First-principles data

crystal	symmetry	system	functional	remark	result
(101) face of alpha-cristobalite SiO2 carrying 4.9 hydroxyls per square nanometre as single silanols	-	C atom (bonded to 3 H and Al) of intact adsorbed AlMeCl2, surface concentration Γ = 0.61 nm⁻²	r2SCAN on r2SCAN+rVV10 geometries	-	Bader charge of C (ground state) -0.77 e; Bader charge of C (with the core hole, counting its charge) -1.39 e; adsorbate's gain of Bader electrons with the core hole (which overstates the charge transfer) 0.06
gaseous Zn(SH)2	-	name: bis(sulfanyl)zinc	ωB97M-V//ωB97X-D3(BJ)	-	change in the cation's energy on relaxing from the neutral's geometry -0.18 eV
MoHF3⁻ + F dissociation channel of electron attachment to an isolated MoHF4 molecule	-	-	ωB97M-V//ωB97X-D3(BJ)	not checked against measurements	thermochemical threshold energy at 0 K 2.30 eV
electron-induced heterolytic cleavage of an isolated C4F10 molecule into C2F5⁺ and C2F5⁻ ions	-	parent molecule: decafluorobutane	r2SCAN-D4//ωB97X-D3(BJ)	not checked against measurements	thermochemical threshold energy at 0 K 11.05 eV
amorphous Ga-Zn oxide (Ga:Zn = 2:1)	-	O atom (bonded to 3 Zn; to 1 Ga and 3 Zn without the defect; 2.40 Å from the defect) at an O vacancy (charge +2; the missing O was bonded to 2 Ga and 2 Zn; nearest metals Ga at 1.8 Å, Zn at 2.3 Å, Zn at 2.6 Å, Ga at 2.6 Å and Zn at 3.0 Å)	DFT-r2SCAN	such values missed their lab check; a learned potential made the glass; includes a lasting rearrangement of the glass	quadrupole coupling C_Q of ¹⁷O 5.07 MHz; field-gradient asymmetry η 0.30
gaseous Si(NMe2)2(OMe)	-	name: bis(dimethylamido)(methoxo)silicon	ωB97X-D3(BJ)	-	highest Hirshfeld spin population on one dimethylamido ligand 0.13; Hirshfeld spin population on the methoxo ligand 0.10
W(110) with one top-layer W atom replaced by P	-	-	rev-vdW-DF2	this method missed its lab check on pure metals	substitution energy (P taken from gaseous PH3 minus 3/2 H2, W returned to solid W) -1.51 eV; segregation energy (from the like site 4.4 Å deep, negative if this site is favored) -2.41 eV
uncovered W(110) vs. NH2/NH-terminated amorphous Si3N4 (4.3 and 4.3 per nm² respectively)	-	initial uptake of HfCl4 after the inhibitor benzotriazole (100 Pa; a layer with a one-molecule gap in each cell wherever it stays), precursor pressure of 10 Pa	transition-state theory on r2SCAN+rVV10 (no better than guessing on published processes)	this method missed its lab check on sticking probabilities; first steps on ideal surfaces, not a film's selectivity; one patch of a glass that a learned potential made; the limits are for a further step that takes 1 s or no time; the slab has a lower form; this approach missed its lab check on selectivity; uptake on Si3N4 is rough; uptake on W(110) may be too high	lower limit of log10 of the uptake rate on W(110) over that on Si3N4 (150 °C) 0.0; lower limit of log10 of the uptake rate on W(110) over that on Si3N4 (250 °C) 0.9; lower limit of log10 of the uptake rate on W(110) over that on Si3N4 (350 °C) 1.6; upper limit of log10 of the uptake rate on W(110) over that on Si3N4 (150 °C) 5.9; upper limit of log10 of the uptake rate on W(110) over that on Si3N4 (250 °C) 5.3; upper limit of log10 of the uptake rate on W(110) over that on Si3N4 (350 °C) 5.2
removal of NH3 from gaseous Ni(CO)3(NH3) to leave Ni(CO)3	-	-	ωB97M-V//ωB97X-D3(BJ)	not checked against measurements	bond dissociation energy at 0 K 0.54 eV
unsupported 8-cation-layer (011) slab cleaved from ferroelectric o-HfO2 (Pca21)	-	polar axis along c, 1 H2O adsorbed on each surface per 37 Å² cell	r2SCAN+rVV10	not checked against measurements	mean cation Bader charge in cation layer 7 (counted from the polarization's positive face) 2.65 e; mean cation Bader charge in cation layer 8 (counted from the polarization's positive face) 2.64 e
SrF2(111) facet	-	reaction SrH* + F* + H2(g) → SrH2* + HF(g) at a top Sr atom (originally bonded to 7 F), periodic surface cell, 1.29 nm² in area	RPBE//r2SCAN+rVV10	not checked against measurements	reaction energy of the ligand's uptake 2.31 eV
β-Ga2O3	C2/m	Fe on Ga's site, octahedral Ga site, neutral, 5 unpaired electrons	DFT-r2SCAN	-	on-site force constant of Fe (softest direction) 12.7 eV/Å²; on-site force constant of Fe (intermediate direction) 17.3 eV/Å²; on-site force constant of Fe (stiffest direction) 18.7 eV/Å²
rutile SnO2	P42/mnm, tetragonal	interstitial oxygen, ground-state structure at each charge state q	DFT-r2SCAN	one charge would lose its carrier to a band; not checked against measurements	transition level above valence band (+1/0) 0.00 eV; pressure coefficient of the transition level's height above the valence band (+1/0) -16 meV/GPa; pressure coefficient of the transition level's depth below the conduction band (+1/0) 69 meV/GPa
InGaZnO4 (R3m) with Y on 25% of the Zn sites (3.1×10²¹ cm⁻³)	-	crystal with Ga and Zn in separate layers, periodic array of neutral dopants, at the undoped r2SCAN lattice, no spin-orbit coupling	HSE06 on r2SCAN geometries	this method missed its lab check	computed change in the band gap (undoped host with as many electrons in jellium) -0.244 eV; rise of the absorption edge (undoped host with as many electrons in jellium) 1.878 eV; optical effective mass (undoped host with as many electrons in jellium) 0.610 m_e; unscreened plasma energy (undoped host with as many electrons in jellium) 2.63 eV
SiH3(NMe2) adsorbed on bare Co(0001)	-	associative (non-dissociative) adsorption at 1.19 nm⁻²	r2SCAN+rVV10	partly dissociated, with a bond stretched by over 18%; at best metastable, as a reacted form is lower in r2SCAN+rVV10	net Bader charge on the adsorbate -0.12 e; work function change on adsorption -1.08 eV; magnitude of the adsorbate's Hirshfeld spin moment 0.07 μB
gaseous GeMe2F2⁻	-	doublet, anion of: difluorodimethylgermane	ωB97X-D3(BJ)	the ion is at best metastable	Hirshfeld charge on the Ge atom 0.20 e; Hirshfeld charge on each methyl ligand -0.21 e; Hirshfeld charge on each F atom -0.39 e; Hirshfeld spin population on the Ge atom 0.65; Hirshfeld spin population on each methyl ligand 0.07; Hirshfeld spin population on each F atom 0.11
surface reaction CH3CH2CHC_ads → CH3CHCHC_ads + H_ads on single-crystal Ni(111)	-	-	optB88-vdW//rev-vdW-DF2	not checked against measurements	reaction energy (each species adsorbed separately) 0.16 eV
the gas-phase ion-pair formation e⁻ + WOF2 → WF2⁺ + O⁻ + e⁻	-	-	B2GP-PLYP-D3(BJ)//ωB97X-D3(BJ)	not checked against measurements	thermochemical threshold energy at 0 K 14.81 eV
an O vacancy holding one H in amorphous In-Ga-Zn oxide (In:Ga:Zn = 2:3:1)	-	charge 0, with H bonded to Ga at 1.62 Å, In at 2.17 Å, and 2.66 Å from the nearest O	DFT-r2SCAN	a learned potential made the glass	Bader charge of H -0.48 e
gaseous InMe2(CH2Ph)	-	name: (benzyl)dimethylindium	binary-encounter-Bethe (BEB) theory on Hartree-Fock orbitals with an ωB97M-V threshold	not checked against measurements	electron-impact ionization rate coefficient (Maxwellian electrons, kT = 2 eV) 1.1e-15 m³/s; electron-impact ionization rate coefficient (Maxwellian electrons, kT = 3 eV) 6.9e-15 m³/s; electron-impact ionization rate coefficient (Maxwellian electrons, kT = 5 eV) 3.8e-14 m³/s; electron-impact ionization rate coefficient (Maxwellian electrons, kT = 10 eV) 1.8e-13 m³/s
the reaction Ru(CO)4* → Ru(CO)3* + CO* on Al-terminated RuAl(100)	-	-	harmonic transition-state theory on optB88-vdW//rev-vdW-DF2	the same calculation in rev-vdW-DF2 missed its lab check on barriers; it probably has a faster way to split	log10 of the forward rate constant in s⁻¹ (200 °C) 12.2; log10 of the forward rate constant in s⁻¹ (300 °C) 12.2; log10 of the forward rate constant in s⁻¹ (400 °C) 12.3; log10 of the backward rate constant in s⁻¹ (300 °C, per site at unit coverages) 6.0; log10 of the reaction probability per collision from the gas (300 °C) 0.0
ionizing collision of an electron with a free BiH3 molecule producing BiH2 + H⁺ + 2e	-	-	CCSD(T)//ωB97X-D3(BJ)	not checked against measurements	thermochemical threshold energy at 0 K 16.05 eV
clean Si(001)-2×1	-	band of the antisymmetric deformation of SiH3 bonded to Si (2 modes per cell) at the reacting site after the step SiH4(g) → SiH3* + H* (at the two atoms of one dimer (bare Si and bare Si)), 2.4 nm² cell	DFT-PBEsol	the product may have lower forms	harmonic wavenumber (intensity-weighted mean) 889 cm-1
SiH4 on a GaN(0001) slab with 75% as many Cl as top Ga atoms	-	associative (non-dissociative) adsorption at 0.95 nm⁻²	r2SCAN+rVV10	the slab has an unscreened polarization field	deformation energy of the surface 0.00 eV; deformation energy of the adsorbate 0.00 eV; interaction energy of the deformed adsorbate and surface -0.15 eV; nonlocal dispersion term of the adsorption energy -0.12 eV; zero-point energy change on adsorption 0.03 eV; highest harmonic wavenumber of the adsorbate 2240 cm-1
the reaction Mo(CH2CHCH2)Cp(CO)2* → Mo(CH2CHCH2)(CO)2* + (Cp)* on Mo(110) precovered with 4.6 NH per nm²	-	1.75 nm² cell	rev-vdW-DF2	this method missed its lab check on clean surfaces' barriers; a lower path may have been missed; only an estimate, as no saddle converged; DFT didn't follow the whole path	activation barrier from the adsorbed reactant 2.17 eV; energy of the transition state relative to the gas-phase reactant -2.60 eV
cleavage of adsorbed SiClI2 into adsorbed SiClI and one I adatom on the Si-terminated (021) face of TiSi2 in the C49 structure (lattice constants ordered a < c < b)	-	-	RPBE//rev-vdW-DF2	not checked against measurements; the surface itself rearranges; an adsorbate has partly split	reaction energy (each species adsorbed separately) -1.01 eV
wurtzite Al0.75Sc0.25N with zirconium substituted on 6.25% of cation sites and a compensating cation-vacancy concentration of 2.08% of cation sites	-	(0001) film, εxx = εyy = -3%, single SQS cell (Al32Sc12Zr3N48)	r2SCAN+rVV10	-	mean Born effective charge of Al (perpendicular to c) 2.63 e; mean Born effective charge of Al (along c) 2.72 e; mean Born effective charge of Sc (perpendicular to c) 3.06 e; mean Born effective charge of Sc (along c) 3.27 e; mean Born effective charge of Zr (perpendicular to c) 3.93 e; mean Born effective charge of Zr (along c) 4.61 e
Ruddlesden-Popper Sr3Ti2O7 with 2 Zr for Ti in 2 formula units	-	lowest arrangement found, stress-free, space group P21, the ideal Ruddlesden-Popper cell's axes a ≤ b	DFT-PBEsol	the same calculation in PBEsol on the r2SCAN+rVV10 structure missed its lab check	optical permittivity along a 4.88; optical permittivity along b 4.88; optical permittivity along c 4.76
Ni grain-boundary diffusion in fcc Cu along the Σ5 (210)[001] symmetric tilt boundary	-	-	DFT-r2SCAN	this method missed its lab check	migration barrier of the pair of substitutional Ni and a vacancy on Cu sites (along [1-20]) 0.52 eV; migration barrier of the Ni interstitial or interstitialcy (along [001]) 0.68 eV; migration barrier of the Ni interstitial or interstitialcy (along [1-20]) 0.97 eV
amorphous InGaZnO4 of low density (5.53 g/cm³)	-	Ga atom (bonded to 4 O; to 5 O without the defect; 2.57 Å from the defect) at an O vacancy (charge 0; the missing O was bonded to 2 Ga and 2 Zn; nearest metals Ga at 1.2 Å, Zn at 1.8 Å, Zn at 1.9 Å, Ga at 2.6 Å and Ga at 2.9 Å)	DFT-r2SCAN	not checked against measurements; a learned potential made the glass; with the core hole its sign may differ	initial-state Ga 1s binding-energy shift (relative to its element's mean in the defect-free film) 0.23 eV; initial-state Ga 1s binding-energy shift (relative to the same atom without the defect) 0.24 eV
hydrogenated silicon nitride glass (SiN:H, H atomic fraction 20%) represented by Si44N62H26	-	reaction Si-N + H2S → Si-SH + H-N of one molecule with one Si-N bond, average of 3 typical bonds	r2SCAN+rVV10	barely checked against measurements; the glass is a bond-switching model; probably about 0.2 eV too low, to judge by coupled cluster on molecules; many such bonds gave no path; at some sites the attacked bond doesn't fully break; at some sites it includes a lasting rearrangement of the glass; at some sites a higher saddle may lie on the way	transition-state energy (relative to the free gas and the empty glass) 2.79 eV
gas-phase reaction Al(CH3CH(CH2)CH3)2(N(CH3)2) → Al(CH3CH(CH2)CH3)(N(CH3)2) + CH3CH(CH2)CH3	-	-	r2SCAN+rVV10//PBE0-D3(BJ)	not checked against measurements	reaction enthalpy at 298 K 301.2 kJ/mol